First-principles data

With DFT (r2SCAN), we obtain for a Ga atom (with a share of the trapped electrons; neighbours O at 1.88, 1.91 and 1.93 Å; nearest metal In at 2.66 Å; 1.38 Å from the defect) at an O vacancy (charge 0; the missing O was bonded to 1 In and 2 Ga; nearest metals Ga at 1.4 Å, In at 2.0 Å, Ga at 2.7 Å, Ga at 2.9 Å and Ga at 3.3 Å) in non-crystalline In-Ga oxide of metal composition In:Ga = 1:5 (remark: not checked against measurements; a learned potential made the glass; with the core hole its sign may differ) an initial-state Ga 1s binding energy relative to the average for gallium in the defect-free film of 0.06 eV and a Ga 1s binding energy shift in the initial-state approximation, relative to the same atom without the defect of 0.13 eV.
Calculations on O trapped at a vacancy of N in Ti2CN (I41/amd) (O next to 6 Ti, including the vacancy's formation, O taken from O2 gas, removed N referred to the pure element) with RPBE on rescaled r2SCAN geometries (remark: not checked against measurements) yield a solution energy without ZPE correction of -1.96 eV and a solution energy with zero-point vibrational energy (ZPVE) evaluated at the r2SCAN level of -1.94 eV.
Calculations on an O atom (bonded to 2 In and 1 Zn at 1.93 to 2.11 Å) in amorphous 2:1:2 indium-gallium-zinc oxide (sample 6, generated by quenching, no defect introduced) with HSE06 on r2SCAN geometries (remark: such values missed their lab check; a learned potential made the glass) yield a ¹⁷O NMR quadrupolar coupling parameter C_Q of 6.30 MHz.
With vdW-DF2, we obtain for adsorbed Si2Cl6 on bare Ni(111) (adsorbed as the whole molecule, 1.20 per square nanometre) (remark: the same calculation in r2SCAN+rVV10 missed its lab check; at best metastable, as a reacted form is lower in r2SCAN+rVV10) a binding energy to the surface (negative if bound) of -0.52 eV.
Calculations on an O vacancy close to the o-HfO2(100)/a-SiO2 heterointerface (1.8 Å into the orthorhombic HfO2 from interface 1, total charge 0, reaction: the O vacancy + H2 → 2 H on its cations) with HSE06 + transition-state theory with a kT/h prefactor (remark: one path at one site in one model; an end point may not be fully relaxed; more than one step, with one saddle converged; not checked against measurements) yield a log10(kf/s⁻¹) with zero-point energy correction at 125 °C of 6.8 and a log10(kf/s⁻¹) with zero-point energy correction at 400 °C of 9.5.
With rev-vdW-DF2 with spin-orbit coupling, we obtain for PtSSe (S-Pt-Se upward) on HfS2, AbC BaC stacked heterobilayer (site order bottom to top, uppercase = anion, coherently strained layers) (remark: not checked against measurements) a vacuum-aligned VBM (upper-side vacuum as zero, at 0.28 of the Γ-to-K path) of -5.508 eV, a layer-projected weight of the valence band maximum (VBM) on layer 1 from the bottom of 15 %, a layer-projected weight of the valence band maximum (VBM) on layer 2 from the bottom of 85 %, an energy of the conduction band bottom at M with the top-side vacuum level set to zero of -4.847 eV, a fraction of the CBM state localized on layer 1 from the bottom of 99 % and a fraction of the CBM state localized on layer 2 from the bottom of 1 %.
With r2SCAN+rVV10, we obtain for polar orthorhombic (Pca21) Hf0.5Zr0.5O2 with Ba on 3.12% of the cation sites and compensating vacancies on 1.56% of the O sites (clamped to the polar phase's (001) plane at -3% biaxial strain, in its own lowest orientation, one quasi-random Zr16Hf15BaO63 cell) an effective number of nearest neighbors of Ba of 6.9, a mean bond length at Ba sites of 2.597 Å, an effective number of nearest neighbors of Hf of 6.7, a mean bond length at Hf sites of 2.121 Å, an effective number of nearest neighbors of Zr of 6.6 and a mean bond length at Zr sites of 2.136 Å.
With HISS, we obtain for the F-Ba pair (F_O–Ba_Hf) in m-HfO2 (O site type: 3 × Hf at mean 2.08 Å, spin polarization 1 μB at q = +2 and 0 μB at q = +1) (remark: the host also self-traps holes; such values missed their lab check) a vertical optical ionization energy, hole to the valence band, initial charge state +2 of 2.61 eV.
Calculations on the vapor-phase ligand metathesis of WO2Cl2 with GeH4 giving WH(O)2Cl and GeH3Cl with ωB97M-V//ωB97X-D3(BJ) yield an Eckart tunnelling factor κ at 100 °C for the highest TS of 1, an Eckart tunnelling factor κ at 200 °C for the highest TS of 1, an Eckart tunnelling factor κ at 300 °C for the highest TS of 1 and an Eckart tunnelling factor κ at 400 °C for the highest TS of 1.
Calculations on the reaction W-O + HCl → W-Cl + H-O of one molecule with one W-O bond in vitreous WO3 (at one 1.7 Å bond picked for a low transition state, with the attacked W bonded to 5 O, and the leaving O to 1 W) with rev-vdW-DF2 on r2SCAN+rVV10 geometries (remark: not checked against measurements; a learned potential made the glass; its cells are open ones, with large voids; the search is unsure in glasses with a metal) yield a pre-reactive complex energy relative to the separated reactants (free molecule and empty glass) of -0.32 eV.
With HISS + transition-state theory with a kT/h prefactor, we obtain for an O vacancy near the interface of amorphous Al2O3 on β-Ga2O3(-201) (0.8 Å into the β-Ga2O3 from interface 2, total charge +1, reaction: H in the O vacancy → the vacancy + H on a nearby anion) (remark: one path at one site in one model; not checked against measurements) a log10(kf/s⁻¹) with zero-point energy correction at 125 °C of -13.4, a log10(kf/s⁻¹) with zero-point energy correction at 400 °C of -2.4, a log10 of the ZPE-corrected reverse rate constant in s⁻¹ at 125 °C of -3.9 and a log10 of the ZPE-corrected reverse rate constant in s⁻¹ at 400 °C of 3.2.
With r2SCAN+rVV10, we obtain for a surface Al atom (bonded to 3 N, and to Cl of the adsorbate; 1.8 Å below the adsorbate-free surface's top heavy atom; one of 2 alike) beside intact adsorbed BCl3 on AlN(0001) with 0.75 F per top-layer Al atom (coverage = 1.00/nm2) (remark: the slab has an unscreened polarization field; a bond of the surface opens) a minimum bond distance r_min(Al–N) of 1.85 Å, a length of the longest aluminum–nitrogen bond of 1.87 Å and an Al–Cl bond length to the adsorbate of 2.30 Å.
With rev-vdW-DF2, we obtain for adsorbed CF2C(O)CHC(CF3)O on θ-CuAl2(101) with mixed Al/Cu termination a nearest surface Al distance from adsorbate O of 1.80 Å, a maximum O-C bond length within the adsorbate of 1.39 Å, a longest C-C bond length in the adsorbate of 1.51 Å and a maximum C-F bond length within the adsorbate of 1.37 Å.
Calculations on B substituting for Se (B_Se) in ordered Mg0.25Zn0.75Se (P-43m, #215) (alloy with ordered site occupancies) with hybrid DFT (HSE06) (remark: this charge state isn't settled) yield a shortest B–Zn separation, defect charge 0 of 2.12 Å, a B off-site displacement, q = 0 of 0.33 Å, a shortest B–Zn separation, defect charge -1 of 2.06 Å, a B off-site displacement, q = -1 of 0.29 Å, a shortest B–Zn separation, defect charge -2 of 2.03 Å and a B off-site displacement, q = -2 of 0.13 Å.
Calculations on the reaction Ti(CH3)Cl3(g) + 33/8 SiH2I2(g) → TiSi2(s) + 1/4 SiI3CH3(g) + 15/8 SiI4(g) + 9/4 H2(g) + 3/4 CH4(g) + 3 HCl(g) with ωB97M-V with measured sublimation enthalpies and rev-vdW-DF2's formation energy of the solid (remark: this method missed its lab check) yield a ΔH_rxn(298 K) of 0.21 eV.
With optB88-vdW//rev-vdW-DF2, we obtain for the reaction Al(CH3)3* → Al(CH3)2* + CH3* on Al-terminated RuAl(100) precovered with 1.9 tmm per nm² (1.07 nm² cell, tmm: trimethylenemethane) (remark: this method puts whole depositions too far uphill) a ΔEr (each adsorbed species calculated separately) of 0.24 eV.